Computed values

According to r2SCAN meta-GGA, Sc4AsTe2Se (space group P2/m) has a perceptual lightness L* of 59, a redness (a*) of 2, a CIELAB b* of 2 and a chroma (C*ab) of 3.